First-principles data

compound, space group, method, total magnetic moment per atom [μB per atom]
Zn2Al2TaN5 (zinc aluminum tantalum nitride), "Cmc2_1, #36", r2SCAN meta-GGA, 0.00
NiScO3, R3, r²SCAN+U+rVV10, 0.20